We ran r2SCAN+rVV10 on Ba6AuAs2 in No. 12 and found that its nearest neighbours (Ba–As) is 3.20 Å and its nearest neighbours (Ba–Au) is 3.26 Å.
When MoFe4Pt5 in No. 123 is calculated with DFT-r2SCAN, the nearest neighbours (Fe–Pt) is 2.68 Å and the nearest neighbours (Mo–Mo) is 2.73 Å.
We ran DFT-r2SCAN on RbPuIrO6 in No. 12 and found that its nearest neighbours (Ir–O) is 1.88 Å, its nearest neighbours (Pu–O) is 1.97 Å and its nearest neighbours (Rb–O) is 3.15 Å.
When Tl2TbHoSe4 in P2/m is calculated with r2SCAN+rVV10, the nearest neighbours (Ho–Se) is 2.85 Å, the nearest neighbours (Tb–Se) is 2.87 Å and the nearest neighbours (Tl–Se) is 3.28 Å.